When rhombohedral magnesium aluminum titanium oxide (MgAl2TiO6) [R3] is calculated with GGA-PBEsol, the harmonic mean of the directional hole effective masses is 1.844 m0, the VRH shear modulus G is 109.3 GPa, the E_VRH is 278.9 GPa, the stiffness matrix element C11 is 384.8 GPa and the stiffness matrix element C12 is 164.3 GPa. We ran r2SCAN meta-GGA on cubic zirconium silicide (ZrSi) [Fm-3m] and found that its compression modulus is 116 GPa. We ran PET-OMat-S (machine-learned potential) on triclinic HgAl2SeTe3 [P1] and found that its compression modulus is 28 GPa. When Cd3HgS3Te [R3m] is calculated with vdW-DF, the θD from elastic constants is 156.6 K. We ran GGA-PBEsol on triclinic ordered Zn0.25Cd0.75S0.25Se0.5Te0.25 [P1] and found that its longitudinal wave velocity of the polycrystalline aggregate is 3.746 km/s, its polycrystalline transverse sound velocity is 1.799 km/s and its θD from elastic constants is 200.6 K. We ran GGA-PBEsol on orthorhombic yttrium zirconium lead antimonide (Y2Zr2PbSb) [Imma] and found that its volume per atom is 25.3 Å³ per atom. When cubic Zr4CN3 [Pm-3m] is calculated with r2SCAN meta-GGA, the N(E) within ~0.2 eV of EF is 0.281 states/eV per atom. When orthorhombic ordered Mg0.4Zn0.6O [Imm2] is calculated with HSE06 hybrid DFT, the theoretical Eg is 3.15 eV. As measured, Mg0.4Zn0.6O (alloy, wurtzite, P63mc) has an optical gap of 4.35 eV (film, 298 K, direct-gap plot, excitonic edge, barrier layer, optical transmittance). We ran GLLB-SC on tetragonal ordered Hf0.5Zr0.5O2 [I-4m2] and found that its theoretical Eg is 7.24 eV. When tetragonal Ni3ZnAl2 intermetallic [P4/mmm] is calculated with GAM, the lowest q = 0 optical phonon frequency ν_opt (minus sign if imaginary) is 149.7 cm^-1. We ran r2SCAN+rVV10 on trigonal ordered WSe1.25Te0.75 [P3m1] (+3% uniaxial strain along [1-100]) and found that its lowest q = 0 optical phonon frequency ν_opt (minus sign if imaginary) is 13.87 cm^-1. When monoclinic aluminum zinc phosphide (Al3Zn5P4) [Cm] is calculated with PET-MAD-S 1.6 (machine-learned potential) (remark: doubtful: it relaxed to a cell whose proportions differ from the given one's by over 8%), the polycrystalline transverse sound velocity is 2.317 km/s and the θD from elastic constants is 304.8 K. When Cu4Ag [C2/m] is calculated with r2SCAN+rVV10+SOC, the N(E) within ~0.4 eV of EF is 0.286 states/eV per atom. We ran r2SCAN+SOC on orthorhombic ordered Sr0.5Ca0.5Cl2 [Cmmm] and found that its volume per atom is 31.0 Å³ per atom. We ran PBEsol+SOC on AlB2-type ScB2 and found that its formation enthalpy is -0.89 eV per atom. As measured, ScB2 (P6/mmm) has a formation enthalpy of -307 kJ/mol (AlB2 type, solution calorimetry). When trigonal B3N2Sb [P3m1] is calculated with rev-vdW-DF2, the volume per atom is 10.3 Å³ per atom.